Simulation summary

## bare Ru(0001) versus methylated amorphous SiO2 (a model of SiOCH), with 2.8 Si-CH3 and 1.4 OH per nm², initial uptake of bis(cyclopentadienyl)ruthenium after the inhibitor 3-hexyne (100 Pa; a full layer wherever it stays), precursor at 10 Pa
transition-state theory on optB88-vdW//r2SCAN+rVV10 (no better than guessing on published processes) results
remark: r2SCAN+rVV10 missed its lab check on sticking probabilities; first steps on ideal surfaces, not a film's selectivity; one patch of a glass that a learned potential made; the slab may have a lower form; this approach missed its lab check on selectivity; uptake on Ru(0001) is rough; uptake on SiOCH may be too low
log10 of the ratio of the uptake rate on Ru(0001) to that on SiOCH at 150 °C: -11.5
log10 of the ratio of the uptake rate on Ru(0001) to that on SiOCH at 250 °C: -10.3
log10 of the ratio of the uptake rate on Ru(0001) to that on SiOCH at 350 °C: -9.2